Within PBEsol+U, Na3CuO2 in R-3c is found to have an average electron effective mass of 0.71 m₀. Within PBE+D3(BJ), a 2D slab of Bi₂STe₂ in R3̄m (2 layers) is found to have an average electron effective mass of 0.08 m₀. MoSe₄W in Pmma was studied in rev-vdW-DF2 (remark: doubtful), where its average electron effective mass equals 0.67 m₀. Within r2SCAN+rVV10, Cd₃HgSe₈Zn₄ in R3m is found to have an average electron effective mass of 0.08 m₀. Mo₃S₆Te₂W in Pm was studied in PBE+D3(BJ) (remark: doubtful: the gap is so narrow that the bands may be inverted), where its average electron effective mass equals 0.63 m₀. Within DFT-LDA, Ge2SeS3 in P1 is found to have an average electron effective mass of 0.98 m₀. Al₃GaLi₄O₈ in P1 was studied in DFT (r2SCAN), where its average electron effective mass equals 0.48 m₀. Within DFT (r2SCAN), YSc4N5 in I4/m (remark: doubtful) is found to have an average electron effective mass of 0.24 m₀.